Simulation summary

CeMoO<sub>4</sub>Cl [P2<sub>1</sub>/c]; r2SCAN+U; number of electrons in occupied 2p states per O atom: 4.7; normalized first moment of the occupied O 2p projected density of states about the VBM: -4.40 eV; number of electrons in occupied 3p states per Cl atom: 5.5; normalized first moment of the occupied Cl 3p projected density of states about the VBM: -3.05 eV